First-principles data

We ran r²SCAN on Ba4FeTaO8 [Cmmm, no. 65] and found that its volume is 15.8 Å³/atom.
We ran r²SCAN on Mn3FeGe2 [Cm, no. 8] and found that its volume is 13.7 Å³/atom.
When Mg3CdSe4 [I-42m] is calculated with r²SCAN+rVV10, the volume is 26.5 Å³/atom.
We ran r²SCAN on W2C [Pbcn] and found that its volume is 12.4 Å³/atom.
We ran r²SCAN on Ti6PdZn [Pm-3, no. 200] and found that its volume is 16.1 Å³/atom.
We ran r²SCAN+rVV10 on CaRhTeO6 [P312] and found that its volume is 12.8 Å³/atom.
When NbBe4 [I4/mmm] is calculated with r²SCAN, the volume is 9.9 Å³/atom.
We ran r²SCAN on ordered HgSe0.25S0.75 [Pmn21, no. 31] and found that its volume is 26.9 Å³/atom.
We ran r²SCAN+rVV10 on Cs3Mo15Te17 [P63/m, no. 176] and found that its volume is 28.1 Å³/atom.
We ran r²SCAN on YInN2 [Pmma, no. 51] and found that its volume is 15.9 Å³/atom.
We ran r²SCAN on LaRuSi2 [P21/m] and found that its volume is 19.1 Å³/atom.
We ran r²SCAN0 on Ca16Zr15SnO48 [P-1, no. 2] and found that its volume is 12.7 Å³/atom.